formula	symmetry	case	method	remark	result
ZnInGaO4	R3m	vacancy on Ga's site, ordered model, charge -3	PBEsol	its small supercell probably lowers the symmetry; a lower structure may have been missed; this charge state may not be the stable one	distance from the vacant site to O (the 3 nearest O) 2.06 Å; distance from the vacant site to O (the 4th nearest O) 2.08 Å; distance from the vacant site to O (the 5th nearest O) 2.69 Å
monoclinic hafnium oxide	P21/c, No. 14	vacant O lattice site, +2 charged defect on a 4-coordinated O site	PBEsol	a lower structure may have been missed; this charge state may not be the stable one	distance from the vacant site to O (the 3rd nearest O) 2.45 Å; distance from the vacant site to O (the 4th nearest O) 2.47 Å